Simulation summary

[RPBE//rev-vdW-DF2] CH3CH2OH adsorbed on Mo(110) with a precoverage of 2.7 CH2CHCH2 nm⁻², 1.12 nm² cell (remark: the same calculation in rev-vdW-DF2 missed its lab check on clean surfaces): binding energy to the surface (negative if bound) = 0.22 eV, adsorption energy difference from the bare surface (positive if weaker) = 0.36 eV
[ωB97M-V//r2SCAN+rVV10] OH adsorbed on Si(100)-(2×1), with one Br on each dimer atom, coverage 0.85 per nm², intact (remark: not checked against measurements; a bond of the surface opens): ΔE_ads (negative means binding) = -2.59 eV
[optB88-vdW//rev-vdW-DF2] RhCp(CO)2 adsorbed on Rh(211) precovered with 7.9 O per nm², 1.78 nm² cell (remark: the same calculation in rev-vdW-DF2 missed its lab check on clean surfaces; the layer rearranges into a higher form than its reference, and a lower one may exist; an adsorbate's ring lies on the surface, and has nearly left its metal): binding energy to the surface (negative if bound) = -2.01 eV
[r2SCAN+rVV10//rev-vdW-DF2] HCHO adsorbed on Ru(0001) precovered with 9.8 CO per nm², 1.02 nm² cell (remark: the same calculation in rev-vdW-DF2 missed its lab check on clean surfaces): binding energy to the surface (negative if bound) = -1.29 eV, adsorption energy difference from the bare surface (positive if weaker) = 0.32 eV